Crystal & Symmetry & Case & Method & Remark & Result \\
\hline
lithium hexafluoromanganate(IV) & P$\bar{3}$1c, trigonal & antiferromagnetic order between adjacent (0001) planes & PBE+U & - & largest spin moment on one atom 2.956 μB \\
Li$_2$CoMnF$_7$ & C2/m, monoclinic & - & PBE+U & - & largest spin moment on one atom 3.880 μB \\
AuNiPdSn & P3m1, trigonal & - & revPBE & - & mean Fermi velocity 3.693 10⁵ m/s \\
HfSnSi$_2$O$_8$ & I$\bar{4}$m2, tetragonal & ε$_{biax}$ = -0.5% in the (001) plane & LDA & - & energy relative to the unstrained cell 0.634 meV/atom; mean in-plane stress, positive in tension -1.999 GPa \\
FeCoPtNi & Pmmm, orthorhombic & +1.6% [001] uniaxial strain & rSCAN & - & density of states within about 0.2 eV of the Fermi level 0.481 states/eV per atom; spin polarisation near the Fermi level -38.40 %; largest spin moment on one atom 3.120 μB \\
Mo$_4$Se$_7$Te & Pm, monoclinic & - & GFN1-xTB (tight binding) & doubtful: it relaxed to a cell whose proportions differ from the given one's by over 8% & bulk modulus 48 GPa \\
MgZn$_3$S$_4$ & P3m1, trigonal & ε$_{biax}$ = +3% in the (0001) plane & PBE & - & volume 22 Å³ per atom \\
Sc$_2$SeTe$_2$ & R$\bar{3}$m, rhombohedral & - & LDA & - & elastic constant C33 65.77 GPa; elastic constant C44 22.42 GPa; Poisson's ratio (Hill average) 0.222 \\
TiMoS$_2$Te$_2$ & P$\bar{6}$m2, hexagonal & ε$_{biax}$ = +0.5% in the (0001) plane & LDA & - & density of states within about 0.2 eV of the Fermi level 0.677 states/eV per atom; energy relative to the unstrained cell 0.387 meV/atom; mean in-plane stress, positive in tension 0.553 GPa \\
MoSeTe & P6$_3$mc, hexagonal & - & GW (G0W0 from PBE) & - & theoretical smallest direct gap 1.597 eV \\
Al$_2$NP & P3m1, trigonal & - & r²SCAN & - & formation energy -0.8 eV per atom \\
In$_2$Ga$_3$Al$_3$N$_8$ & Cm, monoclinic & uniaxial [001] strain of +1.5%, laterally clamped & PBE & doubtful: the differences between the cells may be largely numerical noise or rounding & hole mass (harmonic mean over directions) 0.505 m_e \\